[DFT (r2SCAN)] Zr2TiNi2 (space group Immm): Fermi-level DOS projected onto Zr 4d orbitals (per eV per Zr atom) = 1.43, Fermi-level DOS projected onto Ti 3d orbitals (per eV per Ti atom) = 1.14, Fermi-level DOS projected onto Ni 3d orbitals (per eV per Ni atom) = 0.50
[DFT (r2SCAN)] ScZnInGa (space group Pmmm): Fermi-level DOS projected onto Sc 3d orbitals (per eV per Sc atom) = 0.59, Fermi-level DOS projected onto Zn 3d orbitals (per eV per Zn atom) = 0.009, Fermi-level DOS projected onto In 5s orbitals (per eV per In atom) = 0.024, Fermi-level DOS projected onto In 5p orbitals (per eV per In atom) = 0.20, Fermi-level DOS projected onto Ga 4s orbitals (per eV per Ga atom) = 0.022, Fermi-level DOS projected onto Ga 4p orbitals (per eV per Ga atom) = 0.17